crystal & symmetry & system & method & remark & result & observed \\
\hline
FeSi-type osmium monosilicide & - & - & DFT-PBE & - & computed Eg (direct) 0.587 eV & band gap = 0.34 eV (direct) \\
hexagonal zinc sulphide & #186 & applied [1-100]–[0001] shear of +1.12% & DFT-PBE & - & energy relative to the unstrained structure 0.226 meV/atom; σ_shear 0.322 GPa & - \\
orthorhombic LaLiGeP2 & #47 & - & SCAN & doubtful: it includes the strain energy of another functional's geometry & formation energy per atom -0.79 eV/atom & - \\
orthorhombic Sn2CuAg & #51 & - & DFT-PBEsol & - & density 8.316 g cm⁻³; average nearest-neighbor distance ⟨dNN⟩ 2.663 Å; unit cell dimension a 5.303 Å; b-axis lattice constant 4.170 Å; cell length c 7.384 Å; average Ag-site bond length (8 nearest neighbors) 2.809 Å & - \\
trigonal Mg2CdSe3 & #164 & - & PET-OMat-S (machine-learned potential) & - & cell volume per atom 21.9 A^3/atom & - \\
rhombohedral InZnGaO4 & #160 & fixed GaCdInO4 cell & DFT (r2SCAN) & - & frequency of the lowest Γ-point optical mode (negative values denote imaginary frequencies) 88.81 cm⁻¹ & - \\
rhombohedral calcium nitride chloride & #166 & uniaxial [0001] strain of -3% & DFT (r2SCAN) & - & one-third of the trace of the high-frequency dielectric tensor 4.371 & - \\
HfCrCN & P3m1 & - & DFT-PBE & - & formation energy per atom -0.42 eV/atom & - \\
orthorhombic Mo2WTaSi8 & #35 & external pressure of 3 GPa & PBE+rVV10L & - & computed bandgap energy 0.00 eV & - \\
cubic ZnMg3O4 & #221 & - & DFT-PBE & - & computed Eg (direct) 3.204 eV & - \\
hexagonal boron nitride & #187 & - & DFT (LDA) & - & frequency of the lowest Γ-point optical mode (negative values denote imaginary frequencies) 54.03 cm⁻¹ & - \\
rhombohedral gallium ferrite & #155 & - & DFT (r2SCAN) & - & cell volume per atom 9.9 A^3/atom & - \\
TiGeO4 & Pmn21 & - & DFT-PBE & - & computed bandgap energy 1.53 eV & - \\
tetragonal AlMn2ScC & #123 & alternating spin-up and spin-down (100) planes & DFT-PBEsol & - & cell length c 3.833 Å; density 5.112 g cm⁻³; average nearest-neighbor distance ⟨dNN⟩ 2.120 Å & - \\
orthorhombic ScLaS3 & #62 & biaxially strained by -1.5% in the (010) plane & DFT-PBEsol & - & cell volume per atom 21.6 A^3/atom & - \\
rhombohedral Al2PBi & #166 & - & DFT-PBEsol & - & N(EF) 0.407 states/eV per atom; average Fermi velocity 9.905 10⁵ m/s & - \\
monoclinic Zn2CdMgSe4 & #6 & biaxially strained by +1.6% in the (001) plane & DFT-PBE & - & unit cell dimension a 6.988 Å; b-axis lattice constant 4.243 Å; cell length c 7.118 Å; density 4.590 g cm⁻³; average nearest-neighbor distance ⟨dNN⟩ 2.536 Å; shortest Zn–neighbor distance in the first coordination shell 2.499 Å & - \\
Li2TiMoO6 & Pmm2 & - & DFT-PBE & - & cell volume per atom 12.6 A^3/atom & - \\
monoclinic In6P5As & #8 & uniaxial [001] strain of -2% & GFN1-xTB (tight binding) & - & cell volume per atom 26.6 A^3/atom & - \\
WHfIr2O8 & Pmmm & on the lattice of WRuIr2O8 & DFT-PBEsol & - & N(E) within ~0.4 eV of EF 0.393 states/eV per atom & - \\
Mg4CdZnO6 & P2/m & at 16 GPa & DFT-PBEsol & without LO-TO splitting & ω_max(Γ) 672 cm⁻¹ & - \\
SbGaSe2Te & - & two-dimensional (2D) nanosheet, +1% equibiaxial in-plane strain & DFT (r2SCAN) & doubtful & electron affinity χ 4.30 eV & - \\
γ-zirconium monohydride & - & external pressure of 3 GPa & DFT (LDA) & - & frequency of the lowest Γ-point optical mode (negative values denote imaginary frequencies) 145.5 cm⁻¹ & - \\
monoclinic Co4RuSi10 & #12 & uniaxial [010] strain of +1.5% & DFT-PBE & - & cell volume per atom 13.3 A^3/atom & - \\
β-InSe & P63/mmc & -3% biaxial strain in the (0001) plane & r2SCAN+D3(BJ)-ATM & - & cell volume per atom 28.6 A^3/atom & - \\
trigonal GaAgSeTe & #156 & - & PBEsol+D3(BJ) & doubtful: it includes the strain energy of another functional's geometry & formation energy per atom 0.06 eV/atom & - \\
Ta6NbC7 & Immm & -0.5% biaxial strain in the (001) plane & MACE-MPA-0 (machine-learned potential) & - & cell volume per atom 11.1 A^3/atom & - \\
rhombohedral Ge2Ga2Te5 & #160 & biaxially strained by -0.75% in the (0001) plane & rev-vdW-DF2 & doubtful & N(E) within ~0.2 eV of EF 0.297 states/eV per atom & - \\
trigonal ZnCdSe2 & #156 & - & SCAN & doubtful: it includes the strain energy of another functional's geometry & formation energy per atom -0.71 eV/atom & - \\
WNbS2Se2 & P3m1 & +2.4% biaxial strain in the (0001) plane, other dimensions held & PBE+D3(BJ) & - & average nearest-neighbor distance ⟨dNN⟩ 2.497 Å; shortest W–neighbor distance in the first coordination shell 2.445 Å; maximum first-shell bond length around tungsten 2.563 Å & - \\
tetragonal HgCdSe2 & #115 & +1% equibiaxial strain in (001), other strain components zero & DFT-PBEsol & - & average nearest-neighbor distance ⟨dNN⟩ 2.663 Å; shortest Cd–neighbor distance in the first coordination shell 2.658 Å; maximum first-shell bond length around cadmium 2.658 Å & - \\
WAl4 & Cm & +1% biaxial strain in the (010) plane & DFT-PBE & - & energy relative to the unstrained structure 2.489 meV/atom; average in-plane stress (σxx + σyy)/2 (tensile > 0) 2.471 GPa & - \\